formula, case, functional, remark, result
hydroxylated (1̄11) facet of m-HfO₂ bearing 2.3 terminal and 2.3 bridging OH groups plus 2.3 adsorbed H₂O per nm², "O atom (bonded to H and C; accepting an H bond from O, donating an H bond to O) of intact adsorbed hexafluoroacetylacetone (enol), coverage = 0.76/nm2", r²SCAN ΔSCF on r²SCAN+rVV10 geometries, "not checked against measurements; at best metastable, as a reacted form is lower; a bond of the surface opens", ΔEB O 1s vs. gas-phase Hhfac O bonded to H and C -2.84 eV; initial-state part of the O 1s shift (relative to O bonded to H and C in gaseous Hhfac) -1.76 eV; final-state (screening) part of the O 1s shift (relative to O bonded to H and C in gaseous Hhfac) -1.08 eV
hydroxylated (101) face of α-cristobalite SiO₂ with 4.9 OH nm⁻² present as single silanols, "band of the O-H stretch of weakly hydrogen-bonded OH bonded to Si (2 modes per cell) at the reacting site after the step In-O-H* + HfCl4 → In-O-HfCl3* + HCl (earlier: InMe3 binds at O-H and loses Me as CH4, then H2O replaces the grafted group's Me with OH, releasing CH4 (twice)), 1.6 nm² per periodic cell", r²SCAN+rVV10, such values missed their lab check in r2SCAN+rVV10; the product may have lower forms, "ω_harm (lowest mode of the band) 3750 cm⁻¹; harmonic vibrational frequency of the band's highest mode 3779 cm⁻¹; harmonic vibrational wavenumber for light polarised along the surface normal 3755 cm⁻¹; band position (harmonic, electric vector parallel to the surface) 3764 cm⁻¹"